Computed values

When the neutral Pd vacancy in Pd5AgP (P4/mmm, No. 123) (site 1a at 0 0 0, Pd-rich) is calculated with r2SCAN, the unrelaxed formation energy E_f is 1.12 eV and the change in total magnetic moment is 0.0 μ_B.